Calculated properties

| Crystal | System | Theory | Remark | Centroid of the minority-spin Mo d resonance in the conduction band, measured from the valence band maximum [eV] | Bottom of the minority-spin Mo d level in the conduction band above the valence band edge [eV] | E_top of the minority-spin Mo d conduction-band level − E_VBM [eV] | Degree of filling of the minority-spin molybdenum d impurity level lying in the conduction band [%] | Share on Mo of the minority-spin Mo d level in the conduction band [%] |
|---|---|---|---|---|---|---|---|---|
| Zn2SnO4 (P4122) with Mo on 6.25% of the Zn sites (1.5×10²¹ cm⁻³) | periodic array of neutral dopants, site beside 6 O, at the undoped r2SCAN lattice, no spin-orbit coupling | r2SCAN | not checked against measurements | 4.79 | 4.23 | 5.25 | 0.0 | 63 |